{"compound": "clean Mo(110) surface", "system": "reaction SiH3(NiPr2) → SiH2(NiPr2)* + H* (SiH3(NiPr2) = (diisopropylamino)silane) at a full inhibitor layer of butanethiol (bound by BuSH → C4H9S* + ½ H2; 5.9 per nm²), surface cell area 1.54 nm², p = 10 Pa", "method": "transition-state theory on optB88-vdW//r2SCAN+rVV10", "remark": "not checked against measurements; from a constrained structure, not a true saddle; the final products' energy is unknown; the inhibitors move aside, over an unknown barrier; the top may be a constrained point on the way into the layer; with estimated vibrations", "log10(net TOF / s⁻¹) at 150 °C, without competing reactions": -39.6, "log10(net TOF / s⁻¹) at 250 °C, without competing reactions": -32.4, "log10(net TOF / s⁻¹) at 350 °C, without competing reactions": -27.4}
{"compound": "Rh(111)-adsorbed BHN(C(CH3)(NCH3))(CH3)", "method": "optB88-vdW//rev-vdW-DF2", "remark": "the same calculation in rev-vdW-DF2 missed its lab check; some starts fell apart, so it may be short-lived", "energy of formation from BH3(g), NH3(g), CH4(g) and H2(g) [eV]": 0.73}
{"compound": "zinc-blende AlAs", "space_group": "F-43m", "system": "W on Al's site, charge +1, 2 unpaired electrons", "method": "r2SCAN + T-matrix", "remark": "not checked against measurements; the defect's scattering is probably a little low; a weak resonance can come from the cell's size; leaves out scattering by the defect's spin or reorientation", "resonance frequency for phonon scattering [THz]": 1.9}
{"compound": "hydroxylated monoclinic ZrO2(001), with 7.5 bridging OH per nm²", "system": "reaction O-H* + Zr(NEtMe)4 → O-Zr(NEtMe)3* + HNEtMe (first ligand exchange), 1.07 nm² cell", "method": "rev-vdW-DF2//r2SCAN+rVV10", "remark": "r2SCAN+rVV10 missed its lab check on barriers", "overall energy barrier including desorption (largest rise from any state to a later one) [eV]": 0.85}
{"compound": "amorphous hydrogenated silicon carbonitride (a-SiCN:H) containing 21 at.% hydrogen (Si46N32C26H28 model)", "system": "reaction Si-N + NH3 → Si-NH2 + H-N of one molecule with one Si-N bond, at one 1.79 Å bond picked for a low transition state and for a low product, with the attacked Si bonded to 1 H and 3 N, and the leaving N to 3 Si at angles of 89° and 120° to the bond", "method": "rev-vdW-DF2 on r2SCAN+rVV10 geometries", "remark": "not checked against measurements; the glass is a bond-switching model; this glass's gap and easiest reactions may be those of defects", "pre-reactive complex energy relative to the separated reactants (free molecule and empty glass) [eV]": 0.24}
{"compound": "an adlayer of CH on Al/Sc-terminated Al3Sc(111)", "system": "1.16 nm² cell", "method": "RPBE//rev-vdW-DF2", "remark": "not checked against measurements; lies above a mixture of thinner and denser layers in rev-vdW-DF2", "mean reaction energy per adsorbate for forming the adlayer from CH4(g) and H2(g), at 5.2 nm⁻² [eV]": 1.59}
{"compound": "amorphous InGaZnO4 (cooled at 3 K/ps)", "system": "In atom (neighbours O at 2.06, 2.10, 2.16, 2.28 and 2.29 Å; H at 1.95 Å; nearest metal Ga at 2.99 Å; 1.95 Å from the defect) at an O vacancy holding one H (charge +1; as H on metal; the missing O was bonded to 3 In and 1 Zn; nearest metals In at 2.1 Å, In at 2.1 Å, In at 2.5 Å, Zn at 2.7 Å and Ga at 3.1 Å)", "method": "LAK on r2SCAN geometries", "remark": "such values missed their lab check, which had only other elements; a learned potential made the glass", "¹¹⁵In quadrupolar coupling constant C_Q [MHz]": -166, "asymmetry parameter η of the electric field gradient tensor": 0.72}
{"compound": "amorphous HfO2 surface bearing 6.7 OH groups per nm²", "system": "reaction Si(nBu)(OH)3 → C4H11O3Si* + H* (by O-H scission; Si(nBu)(OH)3 = butyltrihydroxysilane), lateral cell area: 1.19 nm²", "method": "r2SCAN+rVV10", "remark": "this method missed its lab check on barriers; one patch of a glass that a learned potential made; other bonds change too", "Ea from the adsorbed state [eV]": 0.25, "ETS − E(separated reactants) [eV]": -1.71}